DFT results

## Ca2AgAl7 (P-4m2), on the lattice of La2AgAl7
r2SCAN+SOC results
DOS near E_F (about ±0.2 eV): 0.250 states/eV per atom

## AlPt2MgBa (I-4m2)
PBEsol results
elastic stiffness constant C33: 127.4 GPa
elastic stiffness constant C44: 32.16 GPa
Drude plasma energy ħω_p averaged over directions: 4.717 eV
in-plane Drude plasma frequency: 4.780 eV
free-carrier plasma energy in the c direction: 4.588 eV
bulk resistivity × MFP, directional mean: 14.68 10⁻¹⁶ Ω m²

## AuBa2 (P-3m1)
r2SCAN results
atomic volume: 50.5 Å³/atom

## GaInZnSe4 (I-4)
HSE06 results
remark: doubtful: it includes the strain energy of another functional's geometry
enthalpy of mixing ΔH_mix from the I-42m end members ZnIn2Se4 and ZnGa2Se4: -1.388 meV per atom

## SrOsRuO6 (P312)
HSE06 results
atomic volume: 13.7 Å³/atom

## HfZrS4 (P2/m), -3% uniaxial strain along [010], other dimensions held
HSE06+D3 results
average nearest-neighbour interatomic distance: 2.525 angstrom
smallest first-neighbour distance of zirconium: 2.534 angstrom
longest center-to-vertex distance in the Zr coordination polyhedron: 2.559 angstrom

## Sn2Ge3S2Te3 (Cm), +1% uniaxial strain along [100], other dimensions held
DD-r2SCANH results
remark: doubtful: the k-points may have missed a band edge, or a crossing of bands
computed energy gap: 0.77 eV

## Mn3Nb2Ti (P4/mmm), +1% [100] uniaxial strain
SevenNet-l3i5 (machine-learned potential) results
remark: without LO-TO splitting
top zone-centre optical mode: 292 cm^-1

## InLuLiCa (F-43m)
SevenNet-l3i5 (machine-learned potential) results
atomic volume: 26.4 Å³/atom

## AuRb2Br (P4/mmm)
BEEF-vdW results
lowest zone-center optical phonon frequency (negative if imaginary): 37.49 cm^-1

## TaMoN (P4/nmm)
optB88-vdW results
DOS near E_F (about ±0.2 eV): 0.277 states/eV per atom

## ordered K0.2Na0.8F (R-3m)
r2SCAN+SOC results
atomic volume: 13.3 Å³/atom